DFT results

At the LC-ωPBE level, •Si≡(Ge,O,Si) dangling bond near the interface of the HfO2/SiO2/Si0.5Ge0.5(001) stack with the Si0.5Ge0.5 strained to Si (0.7 Å into the Si0.5Ge0.5 from interface 1, the upper (001) face of Si0.5Ge0.5 against SiO2, total charge 0, reaction: Si• + HCl → Si-Cl + H) (remark: one path at one site in one model; the released atom ends up bonded, not free; not checked against measurements) shows an EIS relative to neutral DB + HCl(g) of 0.78 eV.
At the LC-ωPBE level, a Ga dangling bond (backed by three N) near the interface of SiO2 on the polar faces of GaN (0.7 Å into the GaN from interface 1, the Ga face, (0001), of GaN against SiO2, total charge 0, reaction: Ga• + HCl → Ga-Cl + H) (remark: one path at one site in one model; the released atom ends up bonded, not free; an end point may not be fully relaxed; the path dips below its start; not checked against measurements) shows an EIS relative to neutral DB + HCl(g) of 0.72 eV.